Simulation summary

polar orthorhombic (Pca21) HfO₂ with Ba on 3.12% of the cation sites and compensating vacancies on 1.56% of the O sites (biaxially strained (-2%) (111) film, one Hf₃₁BaO₆₃ special quasi-random supercell, monodomain state, direction 1 the long axis and direction 3 the polar axis, with P measured from fluorite) was studied in DFT (LDA) (remark: not checked against measurements), where its piezoelectric modulus e33 equals -2.16 C m⁻², its piezoelectric modulus e31 equals -1.10 C m⁻², its piezoelectric modulus e32 equals -1.77 C m⁻², its piezoelectric modulus e15 equals -0.09 C m⁻² and its piezoelectric modulus e24 equals 0.66 C m⁻².
Within transition-state theory on optB88-vdW//r²SCAN+rVV10, Si3H8 adsorbed on amorphous Si3N4 with 4.3 NH2 and 4.3 NH per nm² (1.16 nm² cell, gas at 10 Pa) (remark: not checked against measurements; one patch of a glass that a learned potential made; the slab has a lower form) is found to have a base-10 logarithm of the equilibrium fractional coverage of the intact adsorbate at 250 °C, without reactions of -7.0.
the reaction SiClCH3* → CH3* + SiCl* on Si-terminated tetragonal MoSi2(112) was studied in harmonic transition-state theory on r²SCAN+rVV10//rev-vdW-DF2 (remark: the same calculation in rev-vdW-DF2 missed its lab check on barriers), where its log10(k_f/s⁻¹) at 200 °C equals -0.9, its log10(k_f/s⁻¹) at 300 °C equals 1.4 and its log10(k_f/s⁻¹) at 400 °C equals 3.1.
A Hf–vacancy defect pair (Hf_{Si}–Va_{O}) in low quartz (SiO₂) (charge -1, spin 1/2, about C1 symmetry, nucleus: O with 1 Si at 1.58 Å and 1 Hf at 1.97 Å, 1.97 Å from the atom with the most spin) was studied in PBEsol on HSE06 geometries (remark: a lower, rearranged state exists), where its ¹⁷O hyperfine coupling (A_xx + A_yy + A_zz)/3 equals 1.16 MHz, its anisotropic ¹⁷O hyperfine coupling constant b (A∥ = a + 2b) equals -4.20 MHz, its e²qQ/h for ¹⁷O equals -2.26 MHz and its spin density integrated over the atom's Voronoi cell equals 0.048 electrons.
A Si atom (in C6H17N3Si; bonded to 3 N, and to 2 W of the surface) of reacted SiH(NMe2)3 (split into C6H18N3Si (on W) and H (on W)) on bare W(110) slab (surface coverage 0.88 nm⁻²) was studied in RPBE ΔSCF on r²SCAN+rVV10 geometries (remark: not checked against measurements; other products may be lower), where its core-level Si 2p3/2 binding-energy shift (relative to Si bonded to H and 3 N in gaseous SiH(NMe2)3, after adding the adsorbate-free surface's work function) equals -0.22 eV.
Within r²SCAN ΔSCF on HSE06 geometries, an O atom (bonded to 2 Si at 1.63 to 1.64 Å with an angle of 138°; 3.2 Å from the defect's centre; 0.1 Å into the Si from the interface) at a Si dangling bond (backed by three Si, a centre of the Pb family) (charge 0; spin moment 1 μB; 1.3 Å into the Si from the interface) in a stack of SiO₂ on (001) silicon (model 4) (remark: atoms' shifts narrowly missed their lab check; one small model of the interface; the mean of any spin-split line; includes this model's interface dipole) is found to have an O 1s chemical shift from the average binding energy in the bulk-like region of the amorphous SiO₂ in the absence of the defect of -1.13 eV.
The removal of one surface atom as AgI(g) on Ag(111) surface carrying 4.6 adsorbed iodine atoms per nm², with no termination before adsorption (0.86 nm² surface cell) was studied in r²SCAN+rVV10 (remark: not checked against measurements; an upper bound), where its ΔE_removal at the most favorable site found, with any ligands drawn from the surface equals 3.93 eV.
Within RPBE//r²SCAN+rVV10, the reaction Al* + 3 F* + 3 HI(g) → Al vacancy + AlI3(g) + 3 HF(g) at a top Al atom (originally bonded to 5 F) on α-AlF₃(01-12) at its fivefold-coordinated site (1.92 nm² surface cell) (remark: r2SCAN+rVV10 missed its lab check on which materials etch) is found to have a total reaction energy per atom removed of 4.06 eV.
The reaction Si-H + HF → Si-F + H2 of one molecule with one Si-H bond in hydrogenated amorphous silicon carbide (SiC:H) with 42% H (modelled as Si40C44H60) (at one 1.49 Å bond picked for a low transition state, with the attacked Si bonded to H at 1.49, C at 1.85, C at 1.93 and C at 1.97 Å, and the leaving H to 1 Si, at the transition state) was studied in r²SCAN+rVV10 (remark: the glass is a bond-switching model), where its imaginary-mode wavenumber with the rest of the host held rigid equals 758 cm⁻¹, its separation between the Si under attack and the departing H equals 1.73 Å, its Si(attacked)–F(molecule) distance equals 2.10 Å, its interatomic distance between the reacting molecule's F and the migrating H equals 1.24 Å and its distance between the leaving H and the transferred H equals 0.93 Å.
Within LAK on r²SCAN geometries, an O atom (bonded to 4 In; to 4 In and 1 Zn without the defect; 3.54 Å from the defect) at interstitial H (charge -1; as a hydroxyl; nearest metals Ga at 2.3 Å, Ga at 2.5 Å, In at 2.7 Å, In at 2.9 Å and Ga at 2.9 Å) in amorphous InGaZnO4 (cooled at 3 K/ps) (remark: such values missed their lab check; a learned potential made the glass; it may ionize in a larger cell; metals trap two of the electrons, and in HSE06 such forms are almost never as stable as charge +1; includes a lasting rearrangement of the glass) is found to have a ¹⁷O quadrupolar coupling constant C_Q of -1.32 MHz.
Within ωB97M(2)//PBE0-D3(BJ), the gas-phase reaction SeH(NHtBu) → Se + tBuNH2 (remark: not checked against measurements) is found to have a reaction enthalpy ΔH_r at T = 298 K of 120.8 kJ/mol.
CH₂NH on the Ni/Si-terminated (111) surface of NiSi was studied in rev-vdW-DF2, where its adsorption-induced change in zero-point energy equals 0.1 eV, its sum of net atomic Bader charges over the adsorbate equals -1.39 e, its adsorption-induced work function change at a coverage of one adsorbate per 1.16 nm² equals -0.60 eV and its largest harmonic frequency of the adsorbed species equals 3304 cm⁻¹.
the gas-phase dissociative ionization e⁻ + Rh(PH3) → Rh + PH3⁺ + 2 e⁻ was studied in CCSD(T)//ωB97X-D3(BJ) (remark: not checked against measurements; a ground state's spin is unsure; an atom's spin-orbit lowering may be too small), where its thermodynamic threshold energy at 0 K equals 11.65 eV.
The reaction SiH3* → SiH2* + H* (decomposition of an adsorbed fragment; the group's H moves to a surface Ge atom that is three or more bonds from its site, and its Si atom bonds to a surface Ge atom that is two bonds from its site) at the two atoms of one dimer (Ge-SiH3 and Ge-H) on otherwise bare Si(001)-2×1 with a single-atomic-layer Ge termination (2.36 nm² surface cell) was studied in RPBE//r²SCAN+rVV10 (remark: r2SCAN+rVV10 missed its lab check on barriers; a state with two lone dangling bonds may have a lower, spin-polarized form), where its energy barrier equals 1.65 eV and its reverse activation energy equals 1.08 eV.
K in an interstitial position (Kᵢ) in bixbyite In₂O₃ was studied in HSE06 + a hydrogenic model with r²SCAN's band mass (remark: a lower state may be missing; the host's gap may be too narrow; this method missed its lab check), where its donor level (0/+) above E_v equals 2.58 eV and its donor level (0/+) below E_c equals 0.03 eV.
Within r²SCAN+rVV10, layered hexagonal phase of AlN with a boron cation fraction of 4.17%, constrained to stay flat (epitaxially strained to the (0001) plane of the wurtzite phase at +1% biaxial strain, single Al₄₆B₂N₄₈ SQS) is found to have a volume per cation site of 18.55 Å3, a lattice constant ratio (c/a) of 1.420 and a mean in-plane stress (tensile positive) of -23.6 GPa.
C on O's site in rhombohedral YOF [R-3m] was studied in DFT-r2SCAN, where its QTAIM charge of the C atom with the defect in the -2 charge state equals -2.10 e.
the Zn–Sb pair (neutral atoms, isolated) (lowest-energy state found, μ > 0 for Sb(δ+) polarity) was studied in scalar-relativistic r²SCAN, where its electric dipole moment at an internuclear distance of 0.3 Å equals -0.99 D, its electric dipole moment at an internuclear distance of 0.35 Å equals -0.86 D, its electric dipole moment at an internuclear distance of 0.4 Å equals -1.70 D, its electric dipole moment at an internuclear distance of 0.45 Å equals -0.29 D, its electric dipole moment at an internuclear distance of 0.5 Å equals -1.41 D and its electric dipole moment at an internuclear distance of 0.6 Å equals -1.99 D.
gaseous HfF4(AsH3) (name: (arsine)tetrafluorohafnium) was studied in binary-encounter-Bethe (BEB) theory on Hartree-Fock orbitals with an ωB97M-V threshold (remark: not checked against measurements; Hartree-Fock's electronic state may differ from DFT's), where its total ionisation cross section σ_ion for 12 eV electrons equals 0.0627 Å², its total ionisation cross section σ_ion for 15 eV electrons equals 0.418 Å², its total ionisation cross section σ_ion for 20 eV electrons equals 2.14 Å², its total ionisation cross section σ_ion for 30 eV electrons equals 5.77 Å², its total ionisation cross section σ_ion for 50 eV electrons equals 9.24 Å² and its total ionisation cross section σ_ion for 70 eV electrons equals 10.5 Å².
Within RPBE//r²SCAN+rVV10, the fluorinated (010) face of β-phase Ga₂O₃ in a rearranged configuration with both terminal and bridging F atoms, after adsorbing 2.9 molecules of HF per square nanometer (1.37 nm² surface cell) (remark: a rebuilt layer, which a real surface needn't reach) is found to have a change in vacuum level on surface modification, aligned to the potential in the slab interior of -1.07 eV.
Within optB88-vdW//rev-vdW-DF2, atomic C adsorbed on N-terminated ε-TaN(10-11) (remark: the same calculation in rev-vdW-DF2 missed its lab check) is found to have a formation energy referenced to gas-phase CH₄ and H₂ of 1.68 eV.
Within DFT-r2SCAN, an extra Na atom in low-density amorphous SiO₂ (net charge 0, mean of the cells) (remark: not checked against measurements; the glass is a bond-switching model; charge or spin leaves the guest in some cells) is found to have an energy barrier to migrate 10 Å from the most stable site of 0.32 eV.
The removal of one surface atom as AlCl3(g) on originally bare (0001) face of alpha-Al₂O₃ with 2.9 oxygen atoms removed per square nanometer and 2 Cl put in place of each (1.37 nm² surface cell) was studied in HSE06//r²SCAN+rVV10 (remark: not checked against measurements; an upper bound), where its ΔE_removal at the most favorable site found, with any ligands drawn from the surface equals 4.16 eV.
An O atom (bonded to 1 In and 2 Ga; 3.91 Å from the defect) at interstitial H (charge -1; as a hydroxyl; nearest metals Ga at 2.4 Å, In at 2.6 Å, Ga at 2.9 Å, Ga at 3.0 Å and Ga at 3.1 Å) in amorphous In-Ga-O with In:Ga = 1:1 was studied in DFT-r2SCAN (remark: such values missed their lab check; a learned potential made the glass; metals trap two of the electrons, and in HSE06 such forms are almost never as stable as charge +1; includes a lasting rearrangement of the glass), where its ¹⁷O quadrupolar coupling constant C_Q equals 5.53 MHz and its EFG tensor asymmetry equals 0.33.